Within scalar-relativistic r²SCAN, an isolated system of one neutral vanadium atom and one neutral xenon atom (lowest state found, head-on (180° c.m. scattering), c.m. energies) (remark: not checked against measurements) is found to have a distance of closest approach (at 300 eV) of 0.876 Å, a distance of closest approach (at 1000 eV) of 0.617 Å and a distance of closest approach (at 3000 eV) of 0.4354 Å.

Within ωB97M-V//ωB97X-D3(BJ), gaseous Pd(CO)2 (name: dicarbonylpalladium) is found to have a C 2p share of the extra electron's orbital in the relaxed anion of 64 %, a O 2p share of the extra electron's orbital in the relaxed anion of 21 %, a share of the extra electron's orbital in the relaxed anion that lies outside the free atoms' occupied shells of 15 % and a root-mean-square radius of the extra electron's orbital in the relaxed anion of 2.6 Å.

gaseous RhO3 (name: rhodium trioxide) was studied in binary-encounter-Bethe (BEB) theory on Hartree-Fock orbitals with an ωB97M-V threshold (remark: not checked against measurements; its ionization threshold is unsure; Hartree-Fock's electronic state may differ from DFT's; spin-contaminated), where its total electron-impact ionization cross section at 100 eV equals 7.49 Å², its total electron-impact ionization cross section at 200 eV equals 6.72 Å², its total electron-impact ionization cross section at 500 eV equals 4.36 Å² and its total electron-impact ionization cross section at 1000 eV equals 2.76 Å².

Within PBE0-D3(BJ) on r²SCAN+rVV10 geometries, the reaction Si-Si + HF → Si-F + H-Si of one molecule with one Si-Si bond in hydrogenated amorphous silicon, with 10% H (modelled as H12Si108) (at one 2.36 Å bond picked as typical, with the attacked Si bonded to 4 Si, and the leaving Si to 4 Si at angles of 88°, 102° and 111° to the bond) (remark: a learned potential made the glass; the highest of 2 saddles) is found to have a calculated gap of the cell at Γ (at the transition state) of 2.22 eV.

the gas-phase reaction HfEt4 → HfEt3 + Et was studied in ωB97M-V//PBE0-D3(BJ) (remark: not checked against measurements), where its bond dissociation enthalpy at 298 K equals 320.5 kJ/mol, its Gibbs energy of reaction at 298 K and 1 bar equals 267 kJ/mol, its Gibbs energy of reaction at 500 K and 1 bar equals 229 kJ/mol and its Gibbs energy of reaction at 700 K and 1 bar equals 192 kJ/mol.

An O atom (bonded to 2 In and 2 Zn; to 2 In and 1 Zn without the defect; 3.52 Å from the defect) at an O vacancy (charge +2; the missing O was bonded to 3 In and 1 Zn; nearest metals In at 2.4 Å, In at 2.6 Å, Zn at 2.8 Å, In at 3.2 Å and Zn at 3.3 Å) in low-density a-InGaZnO4 model with ρ = 5.24 g·cm⁻³ was studied in r²SCAN (remark: such values missed their lab check; a learned potential made the glass; includes a lasting rearrangement of the glass), where its quadrupole coupling C_Q of ¹⁷O equals 2.02 MHz and its field-gradient asymmetry η equals 0.86.

Ni_2 adsorbed on F-covered α-cristobalite SiO2(101) (4.9 F/nm²) (lowest-energy structure found, unreacted with the surface) was studied in HSE06+D3(BJ)//r²SCAN+rVV10 (remark: the same calculation in r2SCAN+rVV10 missed its lab check; an atom lies within the surface; includes the cost of raising sunken adatoms to the surface; rests on an intact structure that is metastable against reacting with the surface; the program warned about an electronic state; the flat form isn't level), where its binding energy per atom against isolated adatoms (positive if bound) equals 1.02 eV and its energy to detach one atom as an isolated adatom equals 2.04 eV.

an O vacancy filled by one H in amorphous In-Sn-Zn oxide, In:Sn:Zn atomic ratio 1:1:1 (charge state 0, H bonded to Zn (1.79 Å) and Sn (2.08 Å), closest O 2.78 Å away from H) was studied in r²SCAN (remark: a learned potential made the glass), where its Bader charge of H equals -0.44 e.

Within transition-state theory on r²SCAN+rVV10, the reaction H2O(g) → OH* + H* (dissociative adsorption) at the two atoms of one dimer (bare Si and bare Si) on otherwise H-covered Si(001)-2×1 (2.36 nm² cell) (remark: this method missed its lab check on barriers) is found to have a log10 of the rate of crossing the barrier in s⁻¹ (from the gas at 1 Torr, per free site, 1000 °C) of 4.8, a log10 of the rate constant of crossing the barrier in s⁻¹ (from the adsorbed state, 400 °C) of 11.9, a log10 of the rate constant of crossing the barrier in s⁻¹ (from the adsorbed state, 600 °C) of 12.0, a log10 of the rate constant of crossing the barrier in s⁻¹ (from the adsorbed state, 800 °C) of 12.1 and a log10 of the rate constant of crossing the barrier in s⁻¹ (from the adsorbed state, 1000 °C) of 12.2.

a single ruthenium adatom on a bare InP(110) surface was studied in PBEsol (remark: the same calculation in r2SCAN+rVV10 missed its lab check on metal adatoms; the adatom is metastable, as it's lower once it enters or rearranges the surface; it lies within the top layers, so is no ordinary adatom), where its adsorption energy from the free atom (negative if bound) equals -5.064 eV.

CoSi growth by thermal ALD from cobalt acetylacetonate, Co(acac)3, followed by SiCl4 and finally H2 on a CoSi(100) surface terminated by both Co and Si (doses: 10 Pa for 2 s then 100 Pa for 10 s then 100 Pa for 10 s, with 5 s purges, acac: acetylacetonate) was studied in a mean-field microkinetic model on rev-vdW-DF2 (worse than guessing on published processes) (remark: this model missed its lab check; the model has no sink for the precursor's carbon, so any that stays limits growth; some by-products' volatility is assumed; rests on which adsorbates are assumed to crowd each other; the precursor may go on decomposing, so the real window may end far lower; the film may be impure), where its lowest temperature of the ALD window (scanned from 50 to 400 °C) equals 325 °C.

the gas-phase dissociative electron attachment e⁻ + GeF4 → GeF3 + F⁻ was studied in B2GP-PLYP-D3(BJ)//ωB97X-D3(BJ) (remark: not checked against measurements), where its thermochemical threshold energy at 0 K equals 1.93 eV.

An In atom (bonded to 5 O; 3.93 Å from the defect) at interstitial H (charge -1; as a hydroxyl; nearest metals Zn at 2.5 Å, In at 2.6 Å, In at 2.6 Å, In at 3.0 Å and In at 3.3 Å) in amorphous In-Ga-Zn oxide (In:Ga:Zn = 10:1:1) was studied in r²SCAN (remark: not checked against measurements; a learned potential made the glass; it may ionize in a larger cell; metals trap two of the electrons, and in HSE06 such forms are almost never as stable as charge +1; without the cell's charged background, about 0.2 eV higher per unit of positive charge; with the core hole its sign may differ), where its initial-state In 1s binding-energy shift (relative to its element's mean in the defect-free film) equals -0.35 eV and its initial-state In 1s binding-energy shift (relative to the same atom without the defect) equals -0.13 eV.

Within rev-vdW-DF2, CH2CH* dissociation to C2H2* + H* at the (111) surface of molybdenum is found to have a C-H distance in the transition state (breaking bond) of 1.46 Å, a magnitude of the transition state's imaginary frequency (rigid slab) of 790 cm-1, a net Bader charge on the adsorbate in the transition state of -1.42 e and a zero-point correction to the forward barrier of -0.18 eV.

the electron-induced loss of a singly charged chlorine cation from gas-phase GaCl(AsH3) leaving neutral Ga(AsH3) and 2 free electrons was studied in PBE0-D3(BJ)//ωB97X-D3(BJ) (remark: not checked against measurements), where its thermochemical threshold energy at 0 K equals 17.60 eV.

Within transition-state theory on r²SCAN+rVV10, the reaction MoCl5 → MoCl4* + Cl* at a full inhibitor layer of iodoethane (bound by EtI → C2H4* + I* + ½ H2; 2.7 per nm²), less one molecule per cell, on W (110), bare (1.48 nm² supercell, gas pressure 10 Pa) (remark: not checked against measurements; an unconfirmed saddle; the inhibitors move aside, over an unknown barrier; the reference layer relaxed to a lower form; with estimated vibrations) is found to have a Arrhenius activation energy of the reaction from the adsorbed state (400 °C) of 0.35 eV, a log10 of the prefactor of the reaction from the adsorbed state in s⁻¹ (400 °C) of 13.2, a log10 of the rate constant of the reaction from the adsorbed state in s⁻¹ (400 °C) of 10.6, a log10 of the reverse rate constant in s⁻¹ (400 °C) of 11.0 and a log10 of the forward rate per site in s⁻¹, ignoring the reverse reaction (400 °C) of 4.1.

the gas-phase oxygen transfer RhCl3 + N2O → RhOCl3 + N2 was studied in ωB97M-V//ωB97X-D3(BJ), where its Eckart tunneling factor at the highest transition state (100 °C) equals 1.4, its Eckart tunneling factor at the highest transition state (200 °C) equals 1.2, its Eckart tunneling factor at the highest transition state (300 °C) equals 1.2 and its Eckart tunneling factor at the highest transition state (400 °C) equals 1.1.

Within r²SCAN + transition-state theory with r²SCAN vibrations, titanium disilicide (TiSi2) (space group Cmcm, No. 63) (off-stoichiometric, +0.2 at.% Ti) (remark: this method missed its lab check on diffusion in compounds; leaves out a mechanism that could be faster; a lower path may exist) is found to have a Arrhenius activation energy at 300 °C of the net-transport (not tracer) diffusivity of Si (along a) of 1.02 eV, a log10 of the net-transport (not tracer) diffusivity of Si in cm²/s at 100 °C (along a) of -17.2, a log10 of the net-transport (not tracer) diffusivity of Si in cm²/s at 300 °C (along a) of -12.3, a log10 of the net-transport (not tracer) diffusivity of Si in cm²/s at 400 °C (along a) of -11.0, a prefactor of the net-transport (not tracer) diffusivity of Si (along a) of 0.0005 cm²/s and an activation volume of the net-transport (not tracer) diffusivity of Si (along a) of 0.25 atomic volumes.

The reaction O-H* + HfCl4 → O-HfCl3* + HCl at a full inhibitor layer of (dimethylamino)trimethylsilane (bound by SiMe3(NMe2) + H* → SiC3H9* + C2H7N; 2.5 per nm²) on a-Si2N2O surface with 1.7 NH2 nm⁻², 3.4 OH nm⁻² and 3.4 NH nm⁻² (1.18 nm² supercell, gas pressure 10 Pa) was studied in transition-state theory on rev-vdW-DF2//r²SCAN+rVV10 (remark: not checked against measurements; from a constrained structure, not a true saddle; its edge-sharing tetrahedra may be unusually reactive; one patch of a glass that a learned potential made; the slab has a lower form; with estimated vibrations), where its log10 of the net rate per site in s⁻¹, ignoring competing reactions (150 °C) equals -24.6, its log10 of the net rate per site in s⁻¹, ignoring competing reactions (250 °C) equals -20.2 and its log10 of the net rate per site in s⁻¹, ignoring competing reactions (350 °C) equals -17.2.

the elementary step Ti(NH)Cl3* → Ti(NH)Cl2* + Cl* at the N/Ti-terminated (100) surface of TiN was studied in harmonic transition-state theory on rev-vdW-DF2 (remark: this method missed its lab check on barriers), where its log10 of the forward rate constant in s⁻¹ (200 °C) equals 4.0, its log10 of the forward rate constant in s⁻¹ (300 °C) equals 5.6, its log10 of the forward rate constant in s⁻¹ (400 °C) equals 6.7 and its log10 of the backward rate constant in s⁻¹ (300 °C, per site at unit coverages) equals 9.7.

Within r²SCAN, a Ga atom (neighbours O at 1.83, 1.86 and 1.89 Å; H at 1.61 Å; nearest metal In at 3.02 Å; 1.61 Å from the defect) at an O vacancy holding two H (charge 0; as two H on metals; the missing O was bonded to 1 In, 1 Ga and 1 Zn; nearest metals Zn at 1.9 Å, Ga at 1.9 Å, In at 2.3 Å, Zn at 3.4 Å and Zn at 3.5 Å) in amorphous indium gallium zinc oxide with an atomic ratio of In:Ga:Zn = 5:1:6 (remark: such values missed their lab check; a learned potential made the glass) is found to have a quadrupole coupling C_Q of ⁷¹Ga of -15.0 MHz and a field-gradient asymmetry η of 0.61.

Within r²SCAN-D4//ωB97X-D3(BJ), the gas-phase dissociation PMe2(NEt2) → PMe2 + NEt2 (remark: not checked against measurements) is found to have a bond dissociation energy at 0 K of 2.56 eV.

near-surface H out-diffusion in Cu(111) (weakest-bound of 5 H adatoms per supercell (9.9 atoms/nm²), from its preferred site 2.15 to 4.3 Å below the surface to its preferred subsurface site in the top 2.15 Å, others still adsorbed) was studied in r²SCAN+rVV10 on rescaled rev-vdW-DF2 geometries (remark: not checked against measurements), where its overall barrier (without zero-point energy) equals 0.34 eV.

The reaction Ru(tmm)(CO)3 → Ru(tmm)(CO)2* + CO* (Ru(tmm)(CO)3 = tricarbonyl(trimethylenemethane)ruthenium) at a full inhibitor layer of HCOOH (bound by HCOOH → CHO2* + ½ H2; 7.6 per nm²) on Ru (0001), bare (in-plane cell area 1.57 nm²) was studied in r²SCAN+rVV10 (remark: the inhibitors move aside, over an unknown barrier), where its reacting Ru-C distance at the transition state (shorter of two) equals 3.11 Å and its reacting Ru-C distance at the transition state (longer of two) equals 3.67 Å.